{"compound": "MgAg2Zn", "space_group": "Fm-3m, cubic", "method": "GGA-PBEsol", "remark": "not checked against measurements", "ρ₀ × λ, isotropic constant electron mean free path [×10⁻¹⁶ Ω m²]": 8.67}
{"compound": "Nb3Si", "space_group": "I-4, tetragonal", "system": "r2SCAN structure", "method": "HSE", "resistivity–mean free path product for transport along a, constant-λ approximation [×10⁻¹⁶ Ω m²]": 33.9, "resistivity–mean free path product for transport along c, constant-λ approximation [×10⁻¹⁶ Ω m²]": 63.1, "ratio λ/⟨σ⟩ of mean free path to direction-averaged conductivity (constant λ) [×10⁻¹⁶ Ω m²]": 40.1}
{"compound": "Pd5Cu5B2", "space_group": "F-43m, cubic", "system": "r2SCAN structure", "method": "r²SCAN", "ρ₀ × λ, isotropic constant electron mean free path [×10⁻¹⁶ Ω m²]": 22.5}
{"compound": "Pd3Bi", "space_group": "Pmma", "system": "r2SCAN structure, axes c < b < a", "method": "r²SCAN", "resistivity–mean free path product for transport along a, constant-λ approximation [×10⁻¹⁶ Ω m²]": 20.8, "ρλ along the b axis at constant λ [×10⁻¹⁶ Ω m²]": 25.7, "resistivity–mean free path product for transport along c, constant-λ approximation [×10⁻¹⁶ Ω m²]": 14.3, "ratio λ/⟨σ⟩ of mean free path to direction-averaged conductivity (constant λ) [×10⁻¹⁶ Ω m²]": 19.1}
{"compound": "alpha-ThSi2-type SrSi2", "system": "r2SCAN structure", "method": "r²SCAN", "resistivity–mean free path product for transport along a, constant-λ approximation [×10⁻¹⁶ Ω m²]": 21.1, "resistivity–mean free path product for transport along c, constant-λ approximation [×10⁻¹⁶ Ω m²]": 36.1, "ratio λ/⟨σ⟩ of mean free path to direction-averaged conductivity (constant λ) [×10⁻¹⁶ Ω m²]": 24.5}
{"compound": "CaCu4In", "space_group": "F-43m, cubic", "method": "r²SCAN", "remark": "not checked against measurements", "ρ₀ × λ, isotropic constant electron mean free path [×10⁻¹⁶ Ω m²]": 11.8}
{"compound": "YNiSi3", "space_group": "Cmmm, orthorhombic", "system": "r2SCAN structure, axes a < c < b", "method": "GGA-PBEsol", "resistivity–mean free path product for transport along a, constant-λ approximation [×10⁻¹⁶ Ω m²]": 15.1, "ρλ along the b axis at constant λ [×10⁻¹⁶ Ω m²]": 45.4, "resistivity–mean free path product for transport along c, constant-λ approximation [×10⁻¹⁶ Ω m²]": 16.4, "ratio λ/⟨σ⟩ of mean free path to direction-averaged conductivity (constant λ) [×10⁻¹⁶ Ω m²]": 20.1}
{"compound": "LaGa6", "space_group": "P4/nbm, tetragonal", "system": "r2SCAN structure", "method": "r²SCAN", "resistivity–mean free path product for transport along a, constant-λ approximation [×10⁻¹⁶ Ω m²]": 23.3, "resistivity–mean free path product for transport along c, constant-λ approximation [×10⁻¹⁶ Ω m²]": 56.4, "ratio λ/⟨σ⟩ of mean free path to direction-averaged conductivity (constant λ) [×10⁻¹⁶ Ω m²]": 29.0}
{"compound": "NiAs-type PtPb", "method": "GGA-PBEsol", "remark": "not checked against measurements", "resistivity–mean free path product for transport along a, constant-λ approximation [×10⁻¹⁶ Ω m²]": 8.55, "resistivity–mean free path product for transport along c, constant-λ approximation [×10⁻¹⁶ Ω m²]": 15.1, "direction-averaged ρ₀λ product (constant mean free path approximation) [×10⁻¹⁶ Ω m²]": 9.99}
{"compound": "CaPdIn", "space_group": "Pnma", "system": "r2SCAN structure, axes b < a < c", "method": "GGA-PBEsol", "resistivity–mean free path product for transport along a, constant-λ approximation [×10⁻¹⁶ Ω m²]": 18.8, "ρλ along the b axis at constant λ [×10⁻¹⁶ Ω m²]": 11.5, "resistivity–mean free path product for transport along c, constant-λ approximation [×10⁻¹⁶ Ω m²]": 23.7, "ratio λ/⟨σ⟩ of mean free path to direction-averaged conductivity (constant λ) [×10⁻¹⁶ Ω m²]": 16.4}
{"compound": "Ca3Rh8B6", "space_group": "Fmmm", "system": "r2SCAN structure, axes a < b < c", "method": "GGA-PBEsol", "resistivity–mean free path product for transport along a, constant-λ approximation [×10⁻¹⁶ Ω m²]": 19.6, "ρλ along the b axis at constant λ [×10⁻¹⁶ Ω m²]": 24.1, "resistivity–mean free path product for transport along c, constant-λ approximation [×10⁻¹⁶ Ω m²]": 19.0, "ratio λ/⟨σ⟩ of mean free path to direction-averaged conductivity (constant λ) [×10⁻¹⁶ Ω m²]": 20.7}
{"compound": "Ti3SiC2", "space_group": "P6_3/mmc, hexagonal", "method": "r2SCAN + spin-orbit coupling", "remark": "not checked against measurements", "resistivity–mean free path product for transport along a, constant-λ approximation [×10⁻¹⁶ Ω m²]": 15.4, "resistivity–mean free path product for transport along c, constant-λ approximation [×10⁻¹⁶ Ω m²]": 15.2, "direction-averaged ρ₀λ product (constant mean free path approximation) [×10⁻¹⁶ Ω m²]": 15.4}
{"compound": "Y5Pt3", "space_group": "P63/mcm", "system": "r2SCAN structure", "method": "LAK", "resistivity–mean free path product for transport along a, constant-λ approximation [×10⁻¹⁶ Ω m²]": 30.0, "resistivity–mean free path product for transport along c, constant-λ approximation [×10⁻¹⁶ Ω m²]": 12.4, "ratio λ/⟨σ⟩ of mean free path to direction-averaged conductivity (constant λ) [×10⁻¹⁶ Ω m²]": 20.4}
{"compound": "LaRhIn5", "space_group": "P4/mmm, tetragonal", "system": "r2SCAN structure", "method": "r2SCAN + spin-orbit coupling", "resistivity–mean free path product for transport along a, constant-λ approximation [×10⁻¹⁶ Ω m²]": 16.8, "resistivity–mean free path product for transport along c, constant-λ approximation [×10⁻¹⁶ Ω m²]": 25.4, "ratio λ/⟨σ⟩ of mean free path to direction-averaged conductivity (constant λ) [×10⁻¹⁶ Ω m²]": 18.9}
{"compound": "NaHg2", "space_group": "P6/mmm, hexagonal", "system": "r2SCAN structure", "method": "GGA-PBEsol", "remark": "the lattice has imaginary phonons at 295 K in one or more functionals", "resistivity–mean free path product for transport along a, constant-λ approximation [×10⁻¹⁶ Ω m²]": 15.2, "resistivity–mean free path product for transport along c, constant-λ approximation [×10⁻¹⁶ Ω m²]": 10.3, "ratio λ/⟨σ⟩ of mean free path to direction-averaged conductivity (constant λ) [×10⁻¹⁶ Ω m²]": 13.1}
{"compound": "HgIn", "space_group": "R-3m, rhombohedral", "system": "r2SCAN structure", "method": "GGA-PBEsol", "resistivity–mean free path product for transport along a, constant-λ approximation [×10⁻¹⁶ Ω m²]": 8.83, "resistivity–mean free path product for transport along c, constant-λ approximation [×10⁻¹⁶ Ω m²]": 7.53, "ratio λ/⟨σ⟩ of mean free path to direction-averaged conductivity (constant λ) [×10⁻¹⁶ Ω m²]": 8.35}
{"compound": "CrB-type CaSi", "system": "r2SCAN structure, axes c < a < b", "method": "r²SCAN", "resistivity–mean free path product for transport along a, constant-λ approximation [×10⁻¹⁶ Ω m²]": 31.5, "ρλ along the b axis at constant λ [×10⁻¹⁶ Ω m²]": 53.3, "resistivity–mean free path product for transport along c, constant-λ approximation [×10⁻¹⁶ Ω m²]": 21.6, "ratio λ/⟨σ⟩ of mean free path to direction-averaged conductivity (constant λ) [×10⁻¹⁶ Ω m²]": 31.0}
{"compound": "YMgCu4", "space_group": "F-43m", "method": "LAK", "remark": "not checked against measurements", "ρ₀ × λ, isotropic constant electron mean free path [×10⁻¹⁶ Ω m²]": 13.3}
{"compound": "TiCuGe", "space_group": "Pnma", "system": "r2SCAN structure, axes b < a < c", "method": "r²SCAN", "resistivity–mean free path product for transport along a, constant-λ approximation [×10⁻¹⁶ Ω m²]": 13.6, "ρλ along the b axis at constant λ [×10⁻¹⁶ Ω m²]": 25.6, "resistivity–mean free path product for transport along c, constant-λ approximation [×10⁻¹⁶ Ω m²]": 24.4, "ratio λ/⟨σ⟩ of mean free path to direction-averaged conductivity (constant λ) [×10⁻¹⁶ Ω m²]": 19.5}
{"compound": "La2Zn17", "space_group": "R-3m", "system": "r2SCAN structure", "method": "GGA-PBEsol", "resistivity–mean free path product for transport along a, constant-λ approximation [×10⁻¹⁶ Ω m²]": 21.9, "resistivity–mean free path product for transport along c, constant-λ approximation [×10⁻¹⁶ Ω m²]": 20.9, "ratio λ/⟨σ⟩ of mean free path to direction-averaged conductivity (constant λ) [×10⁻¹⁶ Ω m²]": 21.6}
{"compound": "Re2N", "space_group": "P6_3/mmc, hexagonal", "system": "r2SCAN structure", "method": "r²SCAN", "resistivity–mean free path product for transport along a, constant-λ approximation [×10⁻¹⁶ Ω m²]": 10.1, "resistivity–mean free path product for transport along c, constant-λ approximation [×10⁻¹⁶ Ω m²]": 13.1, "ratio λ/⟨σ⟩ of mean free path to direction-averaged conductivity (constant λ) [×10⁻¹⁶ Ω m²]": 10.9}
{"compound": "Bi7Cu4S12", "space_group": "C2/m, monoclinic", "system": "r2SCAN structure, axes b < c < a", "method": "HSE", "ratio λ/⟨σ⟩ of mean free path to direction-averaged conductivity (constant λ) [×10⁻¹⁶ Ω m²]": 84.2}
{"compound": "Heusler ScCu2In", "system": "r2SCAN structure", "method": "LAK", "ρ₀ × λ, isotropic constant electron mean free path [×10⁻¹⁶ Ω m²]": 14.0}
{"compound": "CaNi2Si", "space_group": "P6_3/mmc, hexagonal", "method": "TASK", "remark": "not checked against measurements", "resistivity–mean free path product for transport along a, constant-λ approximation [×10⁻¹⁶ Ω m²]": 7.16, "resistivity–mean free path product for transport along c, constant-λ approximation [×10⁻¹⁶ Ω m²]": 43.0, "direction-averaged ρ₀λ product (constant mean free path approximation) [×10⁻¹⁶ Ω m²]": 9.91}